Simulation summary

| compound | system | functional | remark | calculated E<sub>g</sub> (E<sub>ext</sub> = 2 V/nm) [eV] |
|---|---|---|---|---|
| bilayer SnSe<sub>2</sub> stacked AbC AcB with one layer rotated in plane by 180° | site letters run upward, cations lowercase and anions uppercase, external field D/ε0 measured along the upward surface normal, nuclei fixed | r²SCAN+rVV10 | not checked against measurements | 0.913 |
| 2-QL In<sub>2</sub>S<sub>3</sub> film (α-In<sub>2</sub>Se<sub>3</sub> prototype) with AcBbA–BcCaB stacking and a tetrahedral–tetrahedral interface | site letters run upward, cations lowercase and anions uppercase, external field D/ε0 measured along the upward surface normal, nuclei fixed | LDA | not checked against measurements | 0.754 |